Simulation summary

Experimentally, LiCdBO3 (P-6) has a density of 4.5 g/cm³ (hexagonal, single crystal). hexagonal LiCdBO₃ was studied in PBE, where its density equals 4.39 g/cm³, its energy above competing phases equals -32 meV/atom and its cohesive energy equals 4.96 eV/atom.
monoclinic BAsTe₃ (space group Pc, #7) was studied in r2SCAN+rVV10, where its density equals 4.75 g/cm³ and its cohesive energy equals 3.11 eV/atom.
In the lab, IrBr3 (monoclinic, C2/m) shows a density of 6.82 g/cm³ (298 K). rhombohedral IrBr₃ (space group R3̄, #148) was studied in r2SCAN+D4, where its density equals 6.77 g/cm³.
Within r2SCAN+rVV10, BiP6F3 (space group P-1) is found to have a density of 4.25 g/cm³, an energy above competing phases of 56 meV/atom and a cohesive energy of 3.66 eV/atom.
RbNaSe3 (space group Cmc21) (no spin) was studied in r2SCAN+rVV10, where its density equals 3.92 g/cm³ and its cohesive energy equals 2.88 eV/atom.
orthorhombic U₃Ir₄Ge₄ (space group Immm, #71) was studied in r2SCAN, where its density equals 14.68 g/cm³, its energy above competing phases equals 75 meV/atom, its cohesive energy equals 6.13 eV/atom and its states at Fermi level equals 0.64 per eV per atom.
Experiment gives Fe3S4 (greigite, Fd-3m) a density of 4.079 g/cm³ (X-ray). Within r2SCAN, monoclinic Fe₃S₄ (space group C2/m, #12) is found to have a density of 3.87 g/cm³, an energy above competing phases of 99 meV/atom, a cohesive energy of 4.13 eV/atom and a states at Fermi level of 0.34 per eV per atom.
Within PBE, cubic Nb₁₃Sb₃ (space group Fm3̄, #202) is found to have a density of 8.79 g/cm³, an energy above competing phases of 3 meV/atom, a cohesive energy of 6.40 eV/atom and a states at Fermi level of 0.95 per eV per atom.
Within PBE, orthorhombic Lu₂BiO₄I (space group Cmcm, #63) is found to have a density of 9.16 g/cm³, an energy above competing phases of 168 meV/atom and a cohesive energy of 5.48 eV/atom.
LaYH4Cl2 (space group Pm) was studied in r2SCAN+rVV10, where its density equals 3.94 g/cm³ and its cohesive energy equals 3.95 eV/atom.
Experiment gives K2S2O7 (C2/c) a density of 2.512 g/cm³ (298 K). Within r2SCAN, monoclinic K₂S₂O₇ (space group C2, #5) is found to have a density of 2.32 g/cm³, an energy above competing phases of 22 meV/atom and a cohesive energy of 4.26 eV/atom.
In experiments on Tl2Se (phase not stated), the density is 9.05 g/cm³ (298 K) and the cohesive energy is 2.37 eV per atom (heats of formation). Within r2SCAN+rVV10, trigonal Tl₂Se (space group P31m, #157) is found to have a density of 8.76 g/cm³ and a cohesive energy of 2.89 eV/atom.
Within PBE, orthorhombic CaAgAs (space group Pnma, #62) is found to have a density of 5.64 g/cm³, an energy above competing phases of 15 meV/atom, a cohesive energy of 3.25 eV/atom and a states at Fermi level of 0.006 per eV per atom.
When BeF2 (amorphous) is measured, the density is 1.986 g/cm³ (298 K). When BeF2 (phase not stated) is measured, the cohesive energy is 359.4 kcal/mol. Within PBE, trigonal BeF₂ (space group P3₁21, #152) is found to have a density of 1.85 g/cm³, an energy above competing phases of -1924 meV/atom and a cohesive energy of 5.27 eV/atom.
orthorhombic Na₂ZnO₂ (space group Pbcn, #60) was studied in r2SCAN, where its density equals 3.69 g/cm³, its energy above competing phases equals -2 meV/atom and its cohesive energy equals 3.40 eV/atom.
orthorhombic Ti₂NbSi₆ (space group Fddd, #70) was studied in r2SCAN, where its density equals 4.65 g/cm³, its energy above competing phases equals 9 meV/atom, its cohesive energy equals 5.40 eV/atom and its states at Fermi level equals 0.20 per eV per atom.
orthorhombic HfPtGe (space group Pnma, #62) was studied in r2SCAN, where its density equals 14.71 g/cm³, its energy above competing phases equals 108 meV/atom, its cohesive energy equals 6.27 eV/atom and its states at Fermi level equals 0.051 per eV per atom.
rhombohedral NdAgSe₂ (space group R3̄m, #166) was studied in r2SCAN+rVV10, where its density equals 6.80 g/cm³ and its energy above competing phases equals 65 meV/atom.
hexagonal Ta₅Ir₂B₁₃ (space group P6̄m2, #187) was studied in PBE, where its density equals 12.35 g/cm³, its cohesive energy equals 7.35 eV/atom and its states at Fermi level equals 0.23 per eV per atom.
When CsAu (CsCl type, Pm-3m) is measured, the density is 7.065 g/cm³. CsAu (space group Fm-3m) was studied in r2SCAN, where its density equals 5.69 g/cm³, its energy above competing phases equals 64 meV/atom and its cohesive energy equals 2.35 eV/atom.
Within r2SCAN, cubic ScPtZn₂ (space group Fm3̄m, #225) is found to have a density of 10.10 g/cm³, an energy above competing phases of 53 meV/atom, a cohesive energy of 3.89 eV/atom and a states at Fermi level of 0.32 per eV per atom.
Within r2SCAN+rVV10, cubic K₂HgRuCl₆ (space group Fm3̄m, #225) is found to have a density of 3.74 g/cm³, an energy above competing phases of 134 meV/atom, a cohesive energy of 3.01 eV/atom and a states at Fermi level of 0.15 per eV per atom.
Within r2SCAN, orthorhombic YFe₃Co₂ (space group Imm2, #44) is found to have a density of 7.33 g/cm³, an energy above competing phases of 134 meV/atom, a cohesive energy of 4.62 eV/atom and a states at Fermi level of 0.49 per eV per atom.
Within PBE, trigonal Nb₃CN₂ (space group P3̄m1, #164) is found to have a density of 8.03 g/cm³, an energy above competing phases of 111 meV/atom, a cohesive energy of 7.40 eV/atom and a states at Fermi level of 0.46 per eV per atom.
Cs3Co2Fe2O8 (space group P-4) was studied in r2SCAN+rVV10, where its density equals 4.47 g/cm³ and its cohesive energy equals 4.61 eV/atom.
tetragonal KMn₂As₂ (space group I4/mmm, #139) was studied in r2SCAN, where its density equals 4.37 g/cm³, its cohesive energy equals 3.23 eV/atom and its states at Fermi level equals 0.32 per eV per atom.
Ba3CoNb2O9 (space group P-3m1) was studied in r2SCAN, where its density equals 6.48 g/cm³, its energy above competing phases equals -38 meV/atom and its cohesive energy equals 6.24 eV/atom.
tetragonal KMoF₄ (space group P4/mbm, #127) was studied in r2SCAN, where its density equals 3.49 g/cm³, its energy above competing phases equals 78 meV/atom and its cohesive energy equals 4.40 eV/atom.
tetragonal CsNaCdTe₂ (space group I4̄m2, #119) was studied in r2SCAN, where its density equals 4.71 g/cm³, its energy above competing phases equals -7 meV/atom and its cohesive energy equals 2.49 eV/atom.
Experiment gives PbSe (Fm-3m) a density of 8.15 g/cm³ (300 K) and a cohesive energy of 523 kJ/mol (heats of formation). tetragonal PbSe (space group I4₁/a, #88) was studied in PBE, where its density equals 7.47 g/cm³, its energy above competing phases equals 108 meV/atom and its cohesive energy equals 3.24 eV/atom.
Within r2SCAN+rVV10, monoclinic CsFeSe₂ (space group C2/c, #15) is found to have a density of 4.67 g/cm³ and a cohesive energy of 3.61 eV/atom.
cubic MnPuF₆ (space group Fm3̄m, #225) was studied in r2SCAN+U, where its density equals 4.51 g/cm³.